PBEsol+SOC predicts that C14 MgIr$_{2}$ has a highest phonon energy of 34 meV.
r²SCAN predicts that In$_{2}$Zr$_{3}$OF$_{12}$ (space group R$\bar{3}$m, no. 166) has a highest polar longitudinal frequency of 674 cm-1.
r2SCAN+rVV10 predicts that γ-palladium chloride (at 600 K) has a median speed (heat carriers along the best direction) of 2.5 km/s and a median lifetime (heat carriers along the best direction) of 3.2 ps.
HSE06+SOC gives electrons in Ag2InGaTe2Se2 (space group C2) a Seebeck coefficient at 300 K (doping 1e+18 per cm³) of -208 μV/K and a Seebeck coefficient at 300 K (doping 1e+19 per cm³) of -69 μV/K.
HSE gives LiDyGe (space group P$\bar{6}$2m, no. 189) a undoped carriers of each sign (300 K) of 3.2e+19 per cm³, a undoped carriers of each sign (600 K) of 5.9e+19 per cm³ and a undoped carriers of each sign (900 K) of 1e+20 per cm³.
r²SCAN gives half-Heusler NbIrSn (at 300 K) a cubic forces at classical thermal displacements percent of harmonic of 12, a four phonon percent of heat carrying phonons scattering of 4 and a tunnelling percent of conductivity of 0.00.
r²SCAN gives SmBi$_{2}$O$_{4}$Br (space group P4/mmm, no. 123) (remark: 4f levels left out) an energy above hull of 0.0 meV/atom, a density of 8.27 g/cm³ and a formation energy with spin-orbit coupling of -2.053 eV/atom.
HSE06+SOC gives p-type carriers in ZrOsSi (space group Pnma, no. 62) a highest power factor over relaxation time (with a coefficient of at least 100 microvolt per K, 300 K) of 4.0 ×10¹⁰ W/(m K² s) and a highest power factor over relaxation time (with a coefficient of at least 100 microvolt per K, 600 K) of 27 ×10¹⁰ W/(m K² s).